DFT results

We ran r²SCAN on a substitutional cobalt impurity at the silicon site in 4H-SiC (polytype 4H, Si h-site, defect charge -2, spin 2S = 3) and found that its off-centre shift of cobalt relative to the lattice site is 0.01 Å.